Q: What does DFT (r2SCAN) give for Hf (#63)?
A: The elastic stiffness constant C11 is 240 GPa, the elastic stiffness constant C12 is 44.3 GPa, the elastic stiffness constant C13 is 55.5 GPa, the elastic stiffness constant C22 is 185 GPa, the elastic stiffness constant C23 is 93.3 GPa and the elastic stiffness constant C33 is 165 GPa.

Task: estimate the r²SCAN shifted to the HSE06 gap result for ScVRh2Sb2 (#31).
Answer: calculated energy difference ΔE (absorption onset minus band gap) 0.66 eV, direct absorption edge (α = 10 μm⁻¹) 1.78 eV, direct optical absorption coefficient α at λ = 589 nm 38 per μm and theoretical maximum power conversion efficiency of a 0.5 μm thick solar cell from direct absorption 15.1 %

Q: What does DFT (r2SCAN) give for HfMn2Al5 (#139)?
A: The Drude plasma frequency is 3.20 eV, the rms electron group velocity at E_F is 4.26 ×10⁵ m/s, the λ × ρ_0 is 22.5 ×10⁻¹⁶ Ω m², the min. plasma freq. is 2.22 eV, the maximum Drude plasma frequency is 3.59 eV and the resistivity × MFP along the best axis is 18.6 ×10⁻¹⁶ Ω m².

Task: estimate the DFT (r2SCAN) result for Rh2InSi2 (#139).
Answer: abs. cross section per particle volume (small sphere in water, 400–700 nm) 14 μm²/μm³ and abs. cross section per particle volume (small sphere in water, 700–1350 nm) 8.3 μm²/μm³

Task: estimate the r²SCAN+U+rVV10 result for CuFeBr3Cl (P1).
Answer: main component V_zz of the EFG tensor at Cl 9.26 ×10²¹ V/m², Cl quadrupolar asymmetry parameter η_Q 0.98, size of the Cl NMR quadrupolar coupling C_Q 18.3 MHz and highest nuclear quadrupole resonance frequency of chlorine 10.5 MHz

Task: estimate the hybrid DFT (HSE06) result for NiPt2 (#12).
Answer: calculated VBM–CBM gap 0.00 eV

Q: What does DFT (r2SCAN) give for Bi14O16(SeO4)5 (#5)?
A: The Bi 6s electron count per atom (filled states) is 1.8, the occupied Bi 6s band center relative to the valence band maximum is -7.91 eV, the Bi 6p electron count per atom (filled states) is 1.3, the occupied Bi 6p band center relative to the valence band maximum is -3.30 eV, the Se 4p electron count per atom (filled states) is 1.4 and the occupied Se 4p band center relative to the valence band maximum is -5.91 eV.

Q: What does r²SCAN+U give for Cu2MnF8 (#42)?
A: The convex hull distance ΔE_hull is 99 meV atom⁻¹ and the density ρ is 4.63 g/cm³.

Q: What does hybrid DFT (HSE06) give for Ag2SiTe3 (#44)?
A: The calculated band gap including spin-orbit coupling is 0.00 eV.

Q: What does DFT (r2SCAN) give for Ca2YBiO6 (#148)?
A: The convex hull distance ΔE_hull is 18 meV atom⁻¹, the cohesive energy is 5.40 eV per atom, the density ρ is 5.51 g/cm³ and the ΔE_f with SOC is -2.597 eV per atom.

Task: estimate the r²SCAN+rVV10 result for CaIrCl6 (C2/m).
Answer: Ir–Cl nearest-neighbor distance 2.30 angstrom and Ca–Cl nearest-neighbor distance 2.73 angstrom

Task: estimate the DFT (r2SCAN) result for VMo2B2 (#65).
Answer: unscreened Drude plasma frequency ħω_p 5.00 eV, unscreened plasma energy (minimum over polarisation directions) 4.25 eV, lowest plasmon excitation energy 11.26 eV, opaque-surface solar absorptance α_sol 41 %, T_lum (film thickness 10 nm) 22 % and width of the photon-energy range with hyperbolic dispersion 0.00 eV